{"formula": "A-type La2O3", "case": "C replacing O (C(O)), spin magnetic moments of 2 and 1 μB in charge states +2 and +1, respectively", "xc": "DD-r2SCAN", "remark": "one charge is never the lowest (negative U); such values missed their lab check", "PL band width W(0 K) for electron capture by the +2 state [eV]": 0.46}
{"formula": "hydroxylated α-cristobalite SiO2(101) with 4.9 single silanols per nm²", "case": "reaction O-SbBr2* + H2O → O-SbBr(OH)* + HBr (co-reactant's ligand exchange; following O-H* + SbBr3 → O-SbBr2* + HBr; the grafted Sb is bonded to one O of the surface), 1.63 nm² simulation cell", "xc": "ωB97M-V//r2SCAN+rVV10", "remark": "r2SCAN+rVV10 missed its lab check on barriers; a barrierless path may exist; a lower path may exist", "activation energy from the adsorbed state [eV]": 1.04, "apparent barrier referenced to separated reactants [eV]": 0.37, "reverse barrier from the adsorbed products [eV]": 0.10, "overall activation energy, largest rise from any state to a later one, with desorption included [eV]": 1.21}
{"formula": "a-InGaZnO (In:Ga:Zn = 2:1:3)", "case": "In atom (bonded to 6 O; 3.98 Å from the defect) at an O vacancy holding one H (charge +1; as H on metal; the missing O was bonded to 1 In, 1 Ga and 2 Zn; nearest metals Zn at 1.8 Å, Zn at 1.9 Å, In at 2.2 Å, Ga at 2.3 Å and Zn at 3.4 Å)", "xc": "HSE06 on r2SCAN geometries", "remark": "such values missed their lab check, which had only other elements; a learned potential made the glass", "¹¹⁵In quadrupole coupling C_Q (eQV_zz/h) [MHz]": 227}
{"formula": "Hf", "sg": "P63/mmc, hexagonal", "case": "migration of the Li interstitial", "xc": "optB86b-vdW on r2SCAN geometries", "remark": "not checked against measurements; activation energies built on it missed their lab check", "Em along [001] [eV]": 0.20, "migration barrier in all three dimensions [eV]": 0.60}